amorphous InGaZnO4 with a low mass density of 4.75 g cm⁻³, Ga atom (neighbours O at 1.82, 1.83 and 1.84 Å; H at 1.67 Å; nearest metal Ga at 3.18 Å; 1.67 Å from the defect) at an O vacancy holding one H (charge +1; as H on metal; the missing O was bonded to 2 In and 1 Ga; nearest metals Ga at 1.9 Å, In at 2.1 Å, In at 2.5 Å, Ga at 3.3 Å and In at 3.7 Å) by r²SCAN (remark: such values missed their lab check; a learned potential made the glass) => quadrupole coupling C_Q of ⁷¹Ga 18.9 MHz, field-gradient asymmetry η 0.35
amorphous Ga2O3, Ga atom (bonded to 5 O at 1.87 to 2.06 Å), defect-free, quenched sample 3 by HSE06 on r2SCAN geometries (remark: such values missed their lab check; a learned potential made the glass) => quadrupole coupling C_Q of ⁷¹Ga 10.9 MHz